DFT results

Q: What does GGA-PBEsol give for the LiSi2N3(1 1 0) surface (Cmc21) (4.6 Å thin film)?
A: The ionization energy is 5.28 eV.

Task: estimate the r²SCAN+D3(BJ) result for the WZ AlAs(10-10) surface (7.0 Å thin film).
Answer: ionization energy 5.66 eV
Measurements on AlAs (F-43m) find an ionisation energy of 6 eV.

Task: estimate the GGA-PBE result for the tetragonal CaWO4(0 0 1) surface (5.8 Å thin film).
Answer: ionization energy 7.55 eV

Q: What does revPBE+D3(BJ) give for a nanosheet of InSe (R3m) (3 monolayers)?
A: The ionization energy is 5.40 eV.

Task: estimate the GGA-PBE result for the half-Heusler ZrCoBi(1 1 0) surface (4.4 Å thin film).
Answer: ionization energy 3.89 eV

Task: estimate the GGA-PBEsol result for the GeCSi6(0 1 0) surface (Cm) (3.7 Å thin film).
Answer: ionization energy 5.11 eV

Task: estimate the rev-vdW-DF2 result for a nanosheet of BiSbTe3 (R3m) (3 monolayers) (remark: doubtful).
Answer: ionization energy 5.00 eV

Q: What does r²SCAN give for a nanosheet of ordered MoTe0.25Se1.75 (remark: doubtful)?
A: The ionization energy is 5.60 eV.

Task: estimate the GGA-PBEsol result for the beta-Ga2O3(1 0 0) surface (C2/m) (18.2 Å thin film).
Answer: ionization energy 7.07 eV

Q: What does GGA-PBE give for a thin film exposing the (001) face of KI (~11 Å thick, outermost K replaced by Rb)?
A: The ionization energy is 5.48 eV.

Task: estimate the PW91 result for the (11-20) surface of CdZnS2 (R3m) (7.9 Å film).
Answer: ionization energy 6.02 eV

Q: What does GGA-PBE give for the (1 0 0) surface plane of byströmite (MgSb2O6) (9.5 Å thin film)?
A: The ionization energy is 8.13 eV.

Q: What does GGA-PBE give for the Ga3P2Sb(0 1 0) surface (Imm2) (18.2 Å thin film)?
A: The ionization energy is 4.54 eV.

Q: What does revPBE give for a sheet of W3S5Te (Cm) (1 layer) (remark: doubtful)?
A: The ionization energy is 4.97 eV.

Task: estimate the r²SCAN+D3(BJ) result for a nanosheet of ordered W0.5Mo0.5S2 (Cm) (1 layer thick).
Answer: ionization energy 6.01 eV

Q: What does GGA-PBE give for the SrAgSeF(1 0 0) surface (P4/nmm) (8.4 Å thin film)?
A: The ionization energy is 3.72 eV.